Computed values

Q: What does r2SCAN give for Pt2Ge (11-21) in P63/mmc?
A: The specific surface energy is 1.20 J/m2.

Task: estimate the HSE06 result for Y2MnIrO6 in P21/c.
Answer: V/N 11.3 Å3/atom

Task: estimate the r2SCAN result for CuGaO2 in Pna21.
Answer: ε∞ (r2SCAN) 5.69

Task: estimate the r2SCAN result for Na3C2As in P3m1.
Answer: magnetization M 0.00 Bohr magnetons per atom